Calculated properties

Formula & Symmetry & Case & Theory & Remark & Result \\
\hline
rammelsbergite (NiAs$_{2}$) & - & - & PBE & - & formation energy from the elements -0.23 eV/atom \\
ordered In$_{0.75}$Ga$_{0.25}$P & I$\bar{4}$3m & - & LDA & - & near-Fermi-level density of states (DOS, window half-width ≈ 0.2 eV) 0.375 states/eV per atom \\
tetragonal BiOCl & P4/nmm & +4.5% uniaxial strain along [110] & MACE-MPA-0+D3(BJ) (machine-learned potential) & - & lowest zone-center optical phonon frequency (negative if imaginary) 54.16 cm^-1 \\
InGaPSb & R3m & - & LDA & - & near-Fermi-level density of states (DOS, window half-width ≈ 0.2 eV) 0.154 states/eV per atom; Fermi velocity averaged over the Fermi surface 3.876 10⁵ m/s \\
ZrAg5Sn2 & Pmm2 & +1% biaxial strain in the (100) plane & r2SCAN & - & distance from Sn to its farthest first-shell neighbor 3.439 Å; out-of-plane strain normal to (100) -0.858 % \\
Ca-Fe-Cu-Pb compound Ca$_{3}$FeCu$_{2}$Pb$_{3}$ & Imm2 & - & PBE & - & a 4.726 Å; lattice constant b 22.59 Å; unit-cell parameter c 8.076 Å \\
ordered CdSe$_{0.25}$Te$_{0.75}$ & Cm & -1.2% isotropic strain within the (100) plane & r2SCAN & - & distance from Te to its farthest first-shell neighbor 2.842 Å; out-of-plane strain normal to (100) 0.968 % \\
löllingite-type RuAs$_{2}$ & - & - & PBE+SOC & doubtful & m$_{h}$* (harmonic average over directions) 0.290 m_e \\